DFT results

At the r2SCAN+rVV10 level, the etch step (*O)SiF3 + HF(g) → *OH + SiF4(g) (HF breaking the last Si-O back bond; once the site has reacted with 2 HF) on α-cristobalite SiO2(101) with a surface fluorine density of 4.9 nm⁻² (lateral cell size: 1.63 nm²) shows a highest occupied orbital energy of the initial slab on the absolute vacuum scale of -9.17 eV, a vacuum-referenced lowest unoccupied eigenvalue of the slab prior to the step of -2.26 eV and an outward dipole moment of the cell at the TS relative to the unreacted surface of -0.24 e Å.
At the r2SCAN+rVV10 level, the etch step (*N)2(*NH)Si(OH) + HF(g) → (*N)2SiF(OH)···*NH2 (HF adding across the Si-N back bond (to *NH), with a neighbouring group of the surface as the proton's relay) on β-Si3N4(0001) with OH and NH coverages of 6.0 and 6.0 nm⁻² (lateral cell size: 1.50 nm²) (remark: one edge is a state of the slab's back; the surface is metastable, as it has a lower form) shows a highest occupied orbital energy of the initial slab on the absolute vacuum scale of -6.62 eV and a vacuum-referenced lowest unoccupied eigenvalue of the slab prior to the step of -2.00 eV.
At the HSE06//r2SCAN+rVV10 level, Si(111), with one H on each top Si atom, after replacing 7.8 H per nm² by I (1.15 nm² cell) (remark: r2SCAN+rVV10 missed its lab check on level shifts) shows a valence band maximum of the slab relative to vacuum of -5.00 eV and a conduction band minimum of the slab relative to vacuum of -3.85 eV.
At the r2SCAN+rVV10 level, an inhibitor layer of pentanenitrile (bound by BuCN + H* → C5H10N*) on amorphous Al2O3 with 7.2×10¹⁴ OH/cm² (0.9 molecules per nm² in a 1.11 nm² surface cell) (remark: one patch of a glass that a learned potential made; sensitive to the site; the slab has a lower form; this layer may not form) shows a highest occupied level of the slab relative to vacuum of -6.56 eV and a conduction band minimum of the slab relative to vacuum of -2.44 eV.